Si-on-C substitutional center near the interface of SiO2 with the polar basal planes of 4H-SiC, 0.4 Å into 4H-SiC from interface 2 (C face, (000-1), 4H-SiC/SiO2), site bonded to 4 Si by TASK (remark: one site in one model; one charge is only metastable; includes a wider rearrangement of the stack; the same calculation in HSE06 missed its lab check) → +2/+1 CTL referenced to the 4H-SiC VBM -1.85 eV